[r²SCAN] Na₂CoO₃ (space group Cmc2₁): density = 3.03 g/cm³, cohesive energy = 4.02 eV/atom
[r2SCAN+rVV10] TlPdCl₃ (space group Pm3̄m): magnetic moment = 0.00 μB/atom